Calculated properties

compound & case & functional & remark & result \\
\hline
β-Si$_3$N$_4$(0001) (6.0 NH$_2$/nm², 6.0 NH/nm²) & F atom (in C5H4F3O2, which has no bond to the surface; bonded to C; one of 3 alike) of reacted trifluoroacetylacetone (enol) (split into C5H4F3O2 (with no bond to the surface) and H (on N)), coverage 0.67 per nm² & HSE06 ΔSCF on r2SCAN+rVV10 geometries & its lab check passed, but had no case like this; other products may be lower & BE(F 1s) relative to E$_{vac}$ of the surface prior to adsorption (single-line experimental calibration) 691.84 eV \\
hydroxylated α-cristobalite SiO$_2$(101) (single silanols, 4.9 OH/nm²) & F atom (in F4H3N2W; bonded to W) of the adsorbed product of the step O-WF5* + N2H4 → O-WF4(NHNH2)* + HF (earlier: WF6 binds at O-H and loses F as HF), coverage 0.61 per nm² & HSE06 ΔSCF on r2SCAN+rVV10 geometries & its lab check passed, but had no case like this; the product may have lower forms; less sure, as electrons probably drifted into a level that the hole pulls down & BE(F 1s) relative to E$_{vac}$ of the surface prior to adsorption (single-line experimental calibration) 691.23 eV \\
clean hexagonal La$_2$O$_3$(0001) & F atom (bonded to 3 La of the surface; F-surface La 2.45 to 2.60 Å; one of 2 alike) of reacted NF3 (split into NO (with O from the slab, on La and O) and 3 × F (on La)), coverage 0.83 per nm² & PBEsol ΔSCF on r2SCAN+rVV10 geometries & its lab check passed, but had no case like this; other products may be lower; a little less sure, as it converged slowly & BE(F 1s) relative to E$_{vac}$ of the surface prior to adsorption (single-line experimental calibration) 688.14 eV \\
bare anatase TiO2(101) & F atom (in C4F6; bonded to C; F-C 1.30 Å) of reacted hexafluorobutadiene (rearranged), coverage 0.86 per nm² & r2SCAN ΔSCF on r2SCAN+rVV10 geometries & its lab check passed, but had no case like this; other products may be lower & BE(F 1s) relative to E$_{vac}$ of the surface prior to adsorption (single-line experimental calibration) 694.38 eV \\
zinc-blende ZnS(110), with one H2S for each top Zn, a third of them split into SH and H & F atom (in F5W; bonded to W; F-W 1.88 Å) of the adsorbed product of the step S-H* + WF6 → S-WF5* + HF, coverage 0.82 per nm² & HSE06 ΔSCF on r2SCAN+rVV10 geometries & its lab check passed, but had no case like this; the surface is metastable, as it has a lower form; the product may have lower forms; less sure, as electrons probably drifted into a level that the hole pulls down & BE(F 1s) relative to E$_{vac}$ of the surface prior to adsorption (single-line experimental calibration) 689.22 eV \\
Si$_{0.5}$Ge$_{0.5}$(100)-p(2×2) (clean, asymmetric-dimer model) & F atom (bonded to Si of the surface; F-surface Si 1.60 Å; one of 2 alike) of reacted ClF3 (split into Cl (on Ge) and 3 × F (on Si)), coverage 0.82 per nm² & r2SCAN ΔSCF on r2SCAN+rVV10 geometries & one random arrangement of the alloy; other products may be lower & BE(F 1s) relative to E$_{vac}$ of the surface prior to adsorption (single-line experimental calibration) 690.34 eV \\
clean ($\bar{1}$11) face of HfO$_2$ in the monoclinic phase & F atom (bonded to B) of intact adsorbed BF3, coverage 0.76 per nm² & PBEsol ΔSCF on r2SCAN+rVV10 geometries & its lab check passed, but had no case like this & BE(F 1s) relative to E$_{vac}$ of the surface prior to adsorption (single-line experimental calibration) 691.29 eV \\
GaN(10-10), with one NH2 on each top Ga and one H on each top N & F atom (no bond to the surface; accepting 3 H bonds from N) of reacted HF (split into F (with no bond to the surface) and H (on N)), coverage 1.01 per nm² & HSE06 ΔSCF on r2SCAN+rVV10 geometries & its lab check passed, but had no case like this; other products may be lower & BE(F 1s) relative to E$_{vac}$ of the surface prior to adsorption (single-line experimental calibration) 686.69 eV \\
hydroxylated wurtzite ZnO(0001), with 5.6 bridging OH per nm² & F atom (in ClF2; bonded to Cl, and to Zn of the surface) of reacted ClF3 (split into ClF2 (on O and Zn) and F (on Zn)), coverage 0.92 per nm² & r2SCAN ΔSCF on r2SCAN+rVV10 geometries & its lab check passed, but had no case like this; the slab has an unscreened polarization field; the slab's own field lowers the top's lines by roughly 0.2 eV against the substrate's; other products may be lower; less sure, as electrons probably drifted into a level that the hole pulls down & BE(F 1s) relative to E$_{vac}$ of the surface prior to adsorption (single-line experimental calibration) 687.48 eV \\
amorphous Si$_2$N$_2$O surface bearing 1.7 NH$_2$, 3.4 OH and 3.4 NH nm⁻² & F atom (bonded to W; one of 6 alike) of intact adsorbed WF6, coverage 0.85 per nm² & PBEsol ΔSCF on r2SCAN+rVV10 geometries & its lab check passed, but had no case like this; one small patch, and a learned potential made the glass; the surface is metastable, as it has a lower form; a bond of the surface opens; less sure, as electrons probably drifted into a level that the hole pulls down & BE(F 1s) relative to E$_{vac}$ of the surface prior to adsorption (single-line experimental calibration) 689.51 eV \\
AlN (0001) face with adsorbed fluorine (F/top-layer Al atomic ratio = 0.75) & surface F atom (bonded to Al; 0.1 Å below the adsorbate-free surface's top heavy atom; F-Al 1.67 Å; one of 3 alike) beside intact adsorbed SiMe3Cl, coverage 1.00 per nm² & HSE06 ΔSCF on r2SCAN+rVV10 geometries & its lab check passed, but had no case like this; the slab has an unscreened polarization field; the slab's own field lowers the top's lines by roughly 0.55 eV against the substrate's; at best metastable, as a reacted form is lower; a bond of the surface opens & BE(F 1s) relative to E$_{vac}$ of the surface prior to adsorption (single-line experimental calibration) 690.39 eV \\
clean Pt(111) & F atom (in F5Mo; bonded to Mo; one of 5 alike) of the adsorbed product of the step MoF6 → MoF5* + F*, coverage 0.94 per nm² & RPBE ΔSCF on r2SCAN+rVV10 geometries & its lab check passed, but had no case like this; the program warned about the relaxation's electronic state; the product may have lower forms; a charge-transfer final state, so the main line may lie higher & F 1s core-level binding energy relative to E$_F$ (calibrated against one experimental peak) 683.24 eV \\
F–Si(100)(2×1) with one Si–F bond per dimer atom & surface F atom (bonded to Si, and to Zr of the adsorbate; 0.3 Å above the adsorbate-free surface's top heavy atom) beside intact adsorbed ZrCp(NMe2)3, coverage 0.85 per nm² & PBEsol ΔSCF on r2SCAN+rVV10 geometries & its lab check passed, but had no case like this; at best metastable, as a reacted form is lower & BE(F 1s) relative to E$_{vac}$ of the surface prior to adsorption (single-line experimental calibration) 690.78 eV \\
clean Al(111) & F atom (in F4W; bonded to W) of the adsorbed product of the step WF5* → WF4* + F* (earlier: WF6 dissociates at its bond to F), coverage 0.91 per nm² & r2SCAN ΔSCF on r2SCAN+rVV10 geometries & its lab check passed, but had no case like this; not fully relaxed in its magnetic state; may be in another magnetic state; the product may have lower forms & F 1s core-level binding energy relative to E$_F$ (calibrated against one experimental peak) 684.24 eV \\
fluorinated bixbyite In2O3(111), with 3.4 bridging F per nm² & F atom (in F5Mo; bonded to Mo; one of 3 alike) of reacted MoF6 (split into F5MoO (with O from the slab, on In) and F (on In)), coverage 0.56 per nm² & r2SCAN ΔSCF on r2SCAN+rVV10 geometries & its lab check passed, but had no case like this; other products may be lower; less sure, as electrons probably drifted into a level that the hole pulls down & BE(F 1s) relative to E$_{vac}$ of the surface prior to adsorption (single-line experimental calibration) 691.23 eV \\
bare β-Ga2O3(010) & F atom (bonded to Mo; F-Mo 1.81 Å; one of 2 alike) of intact adsorbed MoF6, coverage 0.73 per nm² & PBEsol ΔSCF on r2SCAN+rVV10 geometries & its lab check passed, but had no case like this; the surface is metastable, as it has a lower form; partly dissociated, with a bond stretched by over 18%; at best metastable, as a reacted form is lower; a bond of the surface opens; less sure, as electrons probably drifted into a level that the hole pulls down & BE(F 1s) relative to E$_{vac}$ of the surface prior to adsorption (single-line experimental calibration) 690.91 eV \\